{"formula": "Langmuir–Hinshelwood step acac(ad) + O(ad) → CH3C(O)CHC(CH2)O(ad) + OH(ad) on Mo(321)", "case": "acac: acetylacetonate", "xc": "RPBE//rev-vdW-DF2", "remark": "not checked against measurements", "reaction energy with each species adsorbed separately [eV]": 0.19}
{"formula": "reaction Al(CH3)2(Cp)* → Al(CH3)(Cp)* + CH3* on Al-terminated γ-TiAl(110)", "xc": "rev-vdW-DF2", "remark": "this method puts whole depositions too far uphill", "reaction energy with each species adsorbed separately [eV]": -0.07}
{"formula": "CH3C* → CH3* + C* on the Si-terminated C49-TiSi2(021) surface (a < c < b)", "xc": "optB88-vdW//rev-vdW-DF2", "remark": "not checked against measurements", "reaction energy with each species adsorbed separately [eV]": -0.43}
{"formula": "surface reaction TaHCl4_ads + H_ads → TaCl4_ads + H2_ads on Al-terminated Al3Ta(110)", "xc": "rev-vdW-DF2", "remark": "this method puts whole depositions too far uphill; the program warned about an electronic state", "reaction energy with each species adsorbed separately [eV]": -0.27}
{"formula": "amorphous Si3N4 with surface densities of 4.3 NH2 and 4.3 NH per nm²", "case": "reaction N-H* + Hf(MeCp)2Me(OMe) → N-Hf(MeCp)2(OMe)* + CH4 (Hf(MeCp)2Me(OMe) = methoxo(methyl)bis(methylcyclopentadienyl)hafnium) at a full inhibitor layer of acetylacetone (enol) (bound by Hacac + NH2* → C5H7O2* + NH3; 3.4 per nm²), less one molecule per cell,, 1.16 nm² of surface per supercell", "xc": "rev-vdW-DF2//r²SCAN+rVV10", "remark": "not checked against measurements; its edge-sharing tetrahedra may be unusually reactive; one patch of a glass that a learned potential made; the separated products may be too high; the slab has a lower form", "reaction energy between isolated reactants and isolated products [eV]": 0.02}
{"formula": "the reaction CH2C(O)CHC(CH2)O* → CH2C(CH)O* + CH2CO* on Ru(10-15)", "xc": "optB88-vdW//rev-vdW-DF2", "remark": "not checked against measurements", "reaction energy with each species adsorbed separately [eV]": 0.53}
{"formula": "elementary step SiBr3N(CH3)2* + * → SiBr2N(CH3)2* + Br* on tetragonal MoSi2(112) with Si termination", "xc": "rev-vdW-DF2", "remark": "not checked against measurements", "reaction energy with each species adsorbed separately [eV]": -1.57}
{"formula": "(NH2 + H)/Si(100)-(2×1) (1 NH2 and 1 H per dimer, all NH2 on the same side of the row)", "case": "reaction NH2* + BuSH → SBu* + NH3 (BuSH = butanethiol), 1.18 nm² of surface per supercell", "xc": "ωB97M-V//r²SCAN+rVV10", "remark": "not checked against measurements", "ΔE, separated reactants → adsorbed products [eV]": -0.84, "reaction energy between isolated reactants and isolated products [eV]": -0.48, "ΔE_des (gaseous product) [eV]": 0.36}
{"formula": "Cu2O(100) with a bridging OH density of 5.6 nm⁻², as a model of the native oxide on Cu", "case": "reaction Ru(PhEt)(Et-chd) → Ru(PhEt)* + Et-chd (Ru(PhEt)(Et-chd) = (1-ethyl-1,4-cyclohexadiene)(ethylbenzene)ruthenium), 1.43 nm² of surface per supercell", "xc": "r²SCAN+rVV10", "remark": "not checked against measurements", "reaction energy between isolated reactants and isolated products [eV]": 0.82}
{"formula": "amorphous Ta2O5 surface with an OH density of 4.7 nm⁻²", "case": "reaction O-[C5H13O2Si]* + Hf(NMe2)4 → O-Hf(NMe2)3* + [C5H13O2Si]NMe2 (Hf(NMe2)4 = tetrakis(dimethylamido)hafnium) at a full inhibitor layer of trimethoxy(propyl)silane (bound by Si(nPr)(OMe)3 + H* → SiC5H13O2* + CH4O; 1.6 per nm²), less one molecule per cell,, 1.27 nm² of surface per supercell", "xc": "ωB97M-V//r²SCAN+rVV10", "remark": "not checked against measurements; one patch of a glass that a learned potential made; other bonds change too; the slab has a lower form", "ΔE, separated reactants → adsorbed products [eV]": -0.37, "reaction energy between isolated reactants and isolated products [eV]": -1.55}
{"formula": "bare (110) face of tungsten", "case": "reaction [C2H3O2]* + Mo(C6H6)2 → [C2H3O2]Mo(C6H6)* + C6H6 at a full inhibitor layer of acetic acid (bound by AcOH → C2H3O2* + ½ H2; 7.4 per nm²), less one molecule per cell,, 1.48 nm² of surface per supercell", "xc": "rev-vdW-DF2//r²SCAN+rVV10", "remark": "not checked against measurements; a structure isn't fully relaxed", "reaction energy between isolated reactants and isolated products [eV]": 2.20}
{"formula": "amorphous Al2O3 surface with an OH density of 7.2 nm⁻²", "case": "reaction C3H9OSi* + H2O → C3H10OSi + OH* at a full inhibitor layer of (dimethylamino)trimethylsilane (bound by SiMe3(NMe2) + H* → SiC3H9* + C2H7N; 2.7 per nm²), 1.11 nm² of surface per supercell", "xc": "rev-vdW-DF2//r²SCAN+rVV10", "remark": "r2SCAN+rVV10 missed its lab check on layers' densities and losses; one patch of a glass that a learned potential made; other bonds change too; the slab has a lower form", "ΔE, separated reactants → adsorbed products [eV]": -0.21, "reaction energy between isolated reactants and isolated products [eV]": 0.58, "ΔE_des (gaseous product) [eV]": 0.79}
{"formula": "reaction Ta((CH3)3CN)N* → TaN* + (CH3)3CN* on N-terminated ε-TaN(10-11)", "xc": "optB88-vdW//rev-vdW-DF2", "remark": "this method puts whole depositions too far uphill", "reaction energy with each species adsorbed separately [eV]": -0.24}
{"formula": "amorphous WO3 with 4.1 OH/nm² (model of the native oxide on W)", "case": "reaction Si(nPr)(OMe)3 → Si(nPr)(OMe)2* + OMe* (Si(nPr)(OMe)3 = trimethoxy(propyl)silane), 1.46 nm² of surface per supercell", "xc": "ωB97M-V//r²SCAN+rVV10", "remark": "not checked against measurements; one patch of a glass that a learned potential made", "ΔE, separated reactants → adsorbed products [eV]": -1.21}
{"formula": "dissociation of adsorbed CH3CHC into adsorbed CH2CHC and H on Rh(111)", "xc": "r²SCAN+rVV10//rev-vdW-DF2", "remark": "not checked against measurements; the slab's lower magnetic state isn't used", "reaction energy with each species adsorbed separately [eV]": 0.00}
{"formula": "amorphous HfO2 surface with an OH density of 6.7 nm⁻²", "case": "reaction O-H* + HfCp2Cl2 → O-Hf(C5H5)2Cl* + HCl (HfCp2Cl2 = dichlorobis(cyclopentadienyl)hafnium) at a full inhibitor layer of acetylacetone (enol) (bound by Hacac + OH* → C5H7O2* + H2O; 3.3 per nm²), less one molecule per cell,, 1.19 nm² of surface per supercell", "xc": "ωB97M-V//r²SCAN+rVV10", "remark": "not checked against measurements; a spectator ligand has slipped on or left its metal; one patch of a glass that a learned potential made", "reaction energy between isolated reactants and isolated products [eV]": 2.60}
{"formula": "amorphous SiO2 with 4.1 OH per nm²", "case": "reaction O-H* + HfCl4 → O-HfCl3* + HCl at a full inhibitor layer of bis(dimethylamino)dimethylsilane (bound by SiMe2(NMe2)2 + H* → SiC4H12N* + C2H7N; 2.1 per nm²), less one molecule per cell,, 1.45 nm² cell", "xc": "rev-vdW-DF2//r²SCAN+rVV10", "remark": "not checked against measurements; one patch of a glass that a learned potential made; the reference layer relaxed to a lower form; the slab has a lower form", "reaction energy between isolated reactants and isolated products [eV]": -0.35}
{"formula": "conversion of NH3* + Cl* into NH2* + HCl* on the Si-terminated PtSi(011) slab (bulk cell with b < a < c)", "xc": "rev-vdW-DF2", "remark": "not checked against measurements", "reaction energy with each species adsorbed separately [eV]": 1.34}
{"formula": "the reaction Al(CH3)ClF* → Al(CH3)Cl* + F* on Al/Ir-terminated IrAl(110)", "xc": "RPBE//rev-vdW-DF2", "remark": "this method puts whole depositions too far uphill", "reaction energy with each species adsorbed separately [eV]": 0.64}
{"formula": "reaction Mo((CH3)3CN)(NH)* → Mo((CH3)3CN)N* + H* on Mo/N-terminated β-Mo2N(001)", "xc": "rev-vdW-DF2", "remark": "this method puts whole depositions too far uphill; the program warned about an electronic state", "reaction energy with each species adsorbed separately [eV]": 0.47}
{"formula": "C2* decomposition to 2 C* over CoSi2(111) with Si termination", "xc": "optB88-vdW//rev-vdW-DF2", "remark": "not checked against measurements; the surface itself rearranges", "reaction energy with each species adsorbed separately [eV]": 1.60}
{"formula": "the reaction Co(CO)3(NO)* → Co(CO)2(NO)* + CO* on Co(0001)", "xc": "r²SCAN+rVV10//rev-vdW-DF2", "remark": "this method puts whole depositions too far uphill; a ligand is bound by another atom than usual", "reaction energy with each species adsorbed separately [eV]": 0.01}
{"formula": "the reaction CCH2CH2CCCH2CHC* + O* → CCH2CH2CCCHCHC* + OH* on Ir(111)", "xc": "RPBE//rev-vdW-DF2", "remark": "not checked against measurements", "reaction energy with each species adsorbed separately [eV]": 0.22}
{"formula": "splitting of CH3C(CH)CH* into CH3CCH* + CH* on the mixed aluminum/nickel-terminated NiAl(110) surface", "xc": "r²SCAN+rVV10//rev-vdW-DF2", "remark": "not checked against measurements", "reaction energy with each species adsorbed separately [eV]": 0.09}